DFT results

At the r²SCAN+rVV10 level, UCl3F [C2/m] shows an electron effective mass along the b axis of 4.7 m0 and an effective mass of electrons along the crystallographic c axis of 9.1 m0.
According to r²SCAN+rVV10, Tl2Ag2GeTe4 [Fmm2] has an electron effective mass me* along the a direction of 0.21 m0, an effective mass of electrons along the crystallographic c axis of 0.21 m0 and an electron effective mass along the b axis of 0.23 m0.